Computed values

When the reaction Ge-Se + H2S → Ge-SH + H-Se of one molecule with one Ge-Se bond in GeSe2 in non-crystalline form (at one 2.38 Å bond picked for a low product, with the attacked Ge bonded to 4 Se, and the leaving Se to 2 Ge at an angle of 81° to the bond, with the molecule beside it, before it reacts) is calculated with r2SCAN+rVV10 (remark: a learned potential made the glass), the r(Ge_attacked–Se_leaving) is 2.38 Å, the distance between the attacked Ge and the S of the molecule is 3.79 Å, the internuclear distance r from the transferred H to the S of the attacking molecule is 1.35 Å and the distance of the transferred hydrogen atom from the leaving selenium atom is 3.02 Å.